Task: estimate the PBE0-1/3+SOC result for Li3H2F [Immm].
Answer: elastic-constant Debye temperature T$_D$ 923.0 K